Computed values

DFT-HSE06 predicts that an O vacancy with added H and Cl near the interface of nitrided SiO2 on the polar faces of 4H-SiC (0.9 Å into the amorphous SiO2 from interface 1, the Si face, (0001), of 4H-SiC against nitrided SiO2) (remark: one site in one model) has a spin-only total magnetic moment of the supercell, charge state 0 of 0.00 μ_B. DFT-HSE06 gives In replacing Si near the amorphous SiO2/amorphous InGaZnO4 interface (structural model 2) (5.7 Å from interface 1 in a-SiO2, coordinated by 4 O) (remark: one site in one model) a spin-only total magnetic moment of the supercell, charge state +1 of 0.00 μ_B, a shortest bond length of the In atom, to O, charge state +1 of 1.943 Å and a partial charge of the indium atom from intrinsic atomic orbitals, charge state +1 of 1.44 e.